{"formula": "Cs6PtBi2", "sg": "R-3m", "case": "(10-11) surface", "xc": "r²SCAN", "E_vac − EF [eV]": 1.50}
{"formula": "Sc3AsSe2(105) slab", "sg": "Immm", "xc": "r²SCAN", "E_vac − EF [eV]": 3.06}
{"formula": "NaCaIn4N4(112) slab", "sg": "P2/m", "xc": "r2SCAN+rVV10", "E_vac − EF [eV]": 4.03}
{"formula": "Ca2InGa", "sg": "Fm-3m", "case": "(331) surface", "xc": "PBEsol", "E_vac − EF [eV]": 3.19}
{"formula": "LiGa2(22-43) slab", "sg": "P6222", "xc": "r²SCAN", "E_vac − EF [eV]": 3.73}
{"formula": "antifluorite Rh2P(331) slab", "xc": "r²SCAN", "E_vac − EF [eV]": 4.68}
{"formula": "TiRe2Al(210) slab", "sg": "Fm-3m", "xc": "r²SCAN", "E_vac − EF [eV]": 4.05}
{"formula": "Ti3ON", "sg": "R-3", "case": "(11-26) surface", "xc": "r²SCAN", "E_vac − EF [eV]": 3.17}
{"formula": "Hf2WTe2(001) slab", "sg": "I4/mmm", "xc": "r2SCAN+rVV10", "E_vac − EF [eV]": 3.88}
{"formula": "Ta6O(001) slab", "sg": "P-1", "xc": "r²SCAN", "E_vac − EF [eV]": 4.53}
{"formula": "Hf3Al7Si2(116) slab", "sg": "I-4m2", "xc": "r²SCAN", "E_vac − EF [eV]": 4.16}
{"formula": "AgCl2(213) slab", "sg": "I41/amd", "xc": "r2SCAN+rVV10", "E_vac − EF [eV]": 6.89}